Calculated properties

When NiLiC2O6 (R-3, no. 148) is calculated with DFT-r2SCAN, the formation energy per atom is -1.51 eV per atom. We ran MACE-MPA-0 (machine-learned potential) on Ru4WV5 (P4/mmm, no. 123) and found that its formation energy per atom is -0.23 eV per atom. We ran DFT-r2SCAN on In3Au4Sb (I4/mmm, no. 139) and found that its formation energy per atom is -0.18 eV per atom. When LuInOSe2 (P4/nmm) is calculated with MACE-MPA-0 (machine-learned potential), the formation energy per atom is -1.81 eV per atom.